Computed values

Compound; Space group; System; Method; Result
Y5PdTe4; I4/m, #87; -; GGA-PBEsol; "C33 156.7 GPa; C44 18.26 GPa; Poisson's ratio (Hill) 0.295; vL (polycrystal) 4.077 km/s; transverse sound velocity vt of the polycrystalline aggregate 2.197 km/s; Debye temperature from elastic constants 242.3 K"
PdNi3(010) surface; C2/m, #12; film thickness 6.4 Å; r²SCAN; specific surface energy 2.13 J/m²
MnIr2Al4; -; (0001) film, about 13 Å thick (on the ordered crystal's own axes); DFT-LDA; work function 4.36 eV
Nb2W3Mo4; P-3m1; -; HSE; density of electronic states g(E) within roughly 0.2 eV on either side of the Fermi level 0.317 states/eV per atom